Calculated properties

crystal & symmetry & system & functional & result \\
\hline
CaYIr4 & P-6m2 & - & Eliashberg theory (on r2SCAN's linear response, with PBEsol's spin-orbit correction) & γ (r2SCAN, with SOC correction if any) 16.17 mJ/(mol K²); Tc (anisotropic Eliashberg, r2SCAN, any SOC correction included) 1.0 K; electron-phonon coupling constant 0.47; Tc (iso. Eliashberg, r2SCAN, incl. any SOC correction) 0.8 K; clean-limit λL (r2SCAN, SOC-corrected where applicable) 91 nm; clean-limit coherence length (r2SCAN, with any SOC correction) 296 nm \\
Cu3Al & Pmmn & spin-orbit: if heavy & DFT-r2SCAN & phonon-limited resistivity at room temperature along the most conductive direction (r2SCAN, with any spin-orbit correction) 3.48 μΩ cm; resistivity anisotropy ρ_max/ρ_min (r2SCAN, with any spin-orbit correction) 1.49; Ziman resistivity ρe-ph at T = 77 K (r²SCAN plus SOC correction, if any) 0.62 μΩ cm; (1/ρ)(dρ/dT) of the phonon-limited resistivity at room temperature in r2SCAN with any SOC correction 0.372 % per K; Drude relaxation time at room temperature (r2SCAN, with any spin-orbit correction) 16.4 fs; ħω_p (r2SCAN, incl. any SOC correction) 8.22 eV \\
TcIrSi3 & Pna21 & - & DFT-r2SCAN & D_calc 8.88 g/cm^3; formation energy with respect to competing phases 30 meV atom⁻¹; E_coh 6.08 eV per atom \\
CaTi2O5 & Pmmn & - & DFT-r2SCAN & E_f -3.38 eV per atom \\